{"compound": "Ca4H6BrCl", "space_group": "C2/m", "method": "PET-OMat-S (machine-learned potential)", "formation energy [eV per atom]": -1.04}
{"compound": "In5Ga2P6As", "space_group": "Cm", "method": "HSE06", "formation energy [eV per atom]": -0.37}